DFT results

Task: estimate the LDA on r²SCAN+rVV10 geometries result for a substrate-free ZrO2 film with a thickness of 8 cation layers, cut parallel to the (011) plane of the polar Pca21 crystal (P along [001], double-sided H2O adsorption (4 per face) with 1 H⁺ removed at P+ and re-adsorbed at P−, all per 38 Å² cell) (remark: not checked against measurements).
Answer: specific surface energy (mean of both faces, relative to the crystal and free H2O at 0 K) -0.96 J/m², relative energy ΔE taking the bulk m-phase (P21/c) and isolated H2O at 0 K as zero -242.8 meV per cation and polymorph energy of the bulk from which the slab was cut, measured from the monoclinic (P21/c) bulk 40.1 meV per cation

Task: estimate the LDA on r²SCAN+rVV10 geometries result for a free-standing (100) film of 6 cation layers cut from monoclinic (P21/c) HfO2 (with 2 HCl taken up on each face per 27 Å² cell) (remark: not checked against measurements).
Answer: specific surface energy (mean of both faces, relative to the crystal and free HCl at 0 K) -0.42 J/m², relative energy ΔE taking the bulk m-phase (P21/c) and isolated HCl at 0 K as zero -118.5 meV per cation and integral adsorption energy per HCl, starting from the uncovered film (negative for exothermic uptake) -2.083 eV

Task: estimate the one-shot HSE06 on r²SCAN+rVV10 orbitals and geometries result for a freestanding (101)-oriented tetragonal Hf0.5Zr0.5O2 (P42/nmc) thin film with a thickness of 8 cation layers (indexed on a 3.6 × 3.6 × 5.2 Å cell, Hf and Zr in alternate planes, in-plane lattice relaxed, with areas as cut, bare) (remark: not checked against measurements).
Answer: specific surface energy (mean of both faces) 1.06 J/m², energy with respect to the bulk monoclinic (P21/c) phase 313.0 meV per cation and polymorph energy of the bulk from which the slab was cut, measured from the monoclinic (P21/c) bulk 125.9 meV per cation